a gate stack of 2 nm HfO<sub>2</sub> on 1.25 nm SiO<sub>2</sub> with isolated Zr dopants in the HfO<sub>2</sub> was studied in VASP (PBEsol, Makov-Payne), where its binding energy equals 0.000 eV, its log₁₀ of the threshold voltage shift ΔV<sub>th</sub> in mV equals -0.784, its log₁₀ of the leakage current density through the gate stack in A/cm² equals -2.70 and its common logarithm of the RTN level in µV equals 1.88.